First-principles data

According to r2SCAN meta-GGA, CoGaIrMg in F-43m, No. 216 has an antiferromagnetic transition temperature of 526 K and a spin-wave velocity vsw (maximum) of 210 km s⁻¹.
At the r2SCAN meta-GGA level, Ba2Cr2CsH11 in I4/mmm, No. 139 shows an antiferromagnetic transition temperature of 13 K, a magnetic ordering temperature in the mean-field approximation of 156 K, a paramagnetic Curie temperature θp of -160 K, a magnon energy bandwidth of 13 meV, a spin-wave velocity vsw (maximum) of 7.2 km s⁻¹ and a min. magnon speed of 2.7 km s⁻¹.
According to r2SCAN meta-GGA, Ca2CuIrO6 in P-1, No. 2 has an antiferromagnetic transition temperature of 75 K, a magnetic ordering temperature in the mean-field approximation of 114 K, a magnon energy bandwidth of 62 meV and a min. magnon speed of 6.5 km s⁻¹.
At the r2SCAN meta-GGA level, GdLiOSe in P4/nmm, No. 129 shows an antiferromagnetic transition temperature of 2.3 K.
At the r2SCAN meta-GGA level, IrMoSi in Pnma, No. 62 shows an antiferromagnetic transition temperature of 93 K, a magnetic ordering temperature in the mean-field approximation of 163 K, a paramagnetic Curie temperature θp of 102 K and a spin-wave velocity vsw (maximum) of 21 km s⁻¹.